{"formula": "InGaSe3", "sg": "C2/m, monoclinic", "case": "2D sheet, 2-layer stack", "xc": "PBEsol+D3(BJ)", "me* [m0]": 0.17}
{"formula": "Cd4OF6", "sg": "P42/nmc", "case": "neutral Cd interstitial, 44-atom cell, from the pure elements", "xc": "r²SCAN", "defect formation energy [eV]": 2.16}
{"formula": "KLi2AsBr6(11-20)", "sg": "R-3, rhombohedral", "case": "d_slab = 13.4 Å", "xc": "DFT-LDA", "EA [eV]": 4.26}
{"formula": "ScHf2NiCu2Al3", "sg": "Amm2, orthorhombic", "case": "neutral Cu monovacancy, supercell size: 36 atoms", "xc": "r²SCAN", "mean outward NN displacement Δr around the defect [Å]": 0.011, "largest displacement of a host atom [Å]": 0.047}
{"formula": "YScRhPt", "sg": "P4mm, tetragonal", "case": "neutral Rh monovacancy, supercell size: 32 atoms", "xc": "BEEF-vdW", "D(E) averaged from about 0.4 eV below to about 0.4 eV above EF [states/eV per atom]": 0.570}
{"formula": "kesterite Cu2ZnGeTe4", "case": "Zr-on-Cu substitution (site 2 of 2), 1 out of 8", "xc": "HSE", "calculated HOMO-LUMO energy gap ΔEHL [eV]": 0.000}
{"formula": "Ni2AuInSb", "sg": "P3m1, trigonal", "xc": "r²SCAN", "calculated band gap Eg [eV]": 0.00}
{"formula": "Rb3LuF6", "sg": "C2/m", "case": "(010) surface, 6.6 Å film", "xc": "HSE", "calculated band gap Eg [eV]": 7.06}
{"formula": "A15 Nb3Ge", "sg": "Pm-3n, cubic", "xc": "GGA-PBEsol", "bulk modulus K [GPa]": 188}
{"formula": "cubic perovskite BaMoO3", "case": "As-on-O substitution, 1 out of 24", "xc": "PBEsol+DMFT", "maximum long-time d-shell magnetic moment in the paramagnetic phase [Bohr magnetons]": 0.974, "largest instantaneous d-shell moment m_inst [Bohr magnetons]": 1.946}
{"formula": "ordered In0.5Al2.5N2P", "sg": "Cm, monoclinic", "case": "neutral Al monovacancy (site 1 of 5), supercell size: 36 atoms", "xc": "HSE12", "D(E) averaged from about 0.4 eV below to about 0.4 eV above EF [states/eV per atom]": 0.034}
{"formula": "Ta4WC2N3", "sg": "Cm, monoclinic", "xc": "r²SCAN", "cell length a [Å]": 12.56, "length of lattice vector b [Å]": 2.957, "lattice constant c [Å]": 5.867}
{"formula": "CaGaI3", "sg": "C2/m, monoclinic", "case": "neutral Ca monovacancy, pure-element reservoirs, 30-atom supercell", "xc": "optB88-vdW", "remark": "doubtful: it includes the strain energy of another functional's geometry", "defect formation energy [eV]": 5.25}
{"formula": "Ag2Cr2SnS6", "sg": "C2/m, monoclinic", "xc": "r²SCAN", "directionally averaged hole effective mass (harmonic mean) [m0]": 1.652, "maximum local spin moment [Bohr magnetons]": 3.018}
{"formula": "Hf3P", "sg": "Cmcm, orthorhombic", "xc": "GGA-PBEsol", "cell volume per atom [Å3/atom]": 18.6}
{"formula": "Ga2Al4As5Sb", "sg": "R3, rhombohedral", "case": "Zn-on-Ga substitution (next to 4 As), 1 out of 8", "xc": "TM", "calculated largest gap near EF [eV]": 1.006, "calculated HOMO-LUMO energy gap ΔEHL [eV]": 0.000}